Calculations on VSeS [R-3m] (on the lattice of TaSeS) with r²SCAN+D3(BJ) yield a magnetization M of 0.35 μB/atom.
With r²SCAN+rVV10, we obtain for Sr3Fe2O4Cl2 [I4/mmm] a magnetization M of 0.69 μB/atom.
With r²SCAN, we obtain for orthorhombic rhenium iron silicide ReFe2Si3 [Cmmm, no. 65] (same cell size and shape as MnFe2Si3) a magnetization M of 0.71 μB/atom.
Calculations on tetragonal hafnium titanium cobalt silicide HfTiCoSi2 [I-4m2, no. 119] with LDA yield a magnetization M of 0.14 μB/atom.
Calculations on cubic yttrium ruthenium oxide Y2Ru2O7 [Fd-3m, no. 227] (-1% biaxial strain parallel to (001)) with r²SCAN yield a magnetization M of 0.36 μB/atom.
Calculations on SnReSe4 [P2/m] with rev-vdW-DF2 yield a magnetization M of 0.13 μB/atom.
With PBEsol, we obtain for tetragonal scandium iron zinc germanide Sc2FeZn4Ge2 [I4/mmm, no. 139] (FM ordering) a magnetization M of 0.20 μB/atom.
Calculations on monoclinic calcium cobalt aluminum oxide Ca2CoAlO6 [C2/m, no. 12] with LDA+SOC yield a magnetization M of 0.20 μB/atom.